First-principles data

TASK gives pyrite-type GeN2 a mean electron mass of 0.51 m_e.